Computed values

Q: What does r2SCAN on HSE06 geometries give for the Sc-N pair (Sc_Ga–N_i) in GaN (gallium nitride) (charge 0, spin 1/2, about C1 symmetry, nucleus: Ga with 4 N at 1.91 to 1.95 Å, 2.54 Å from the atom with the most spin) (remark: the isotropic part lacks core polarization; in a test radical the isotropic part was over 25% off the all-electron value)?
A: The isotropic ⁶⁹Ga hyperfine coupling a is 189 MHz and the axial ⁶⁹Ga hyperfine coupling b (A∥ = a + 2b) is 18.5 MHz.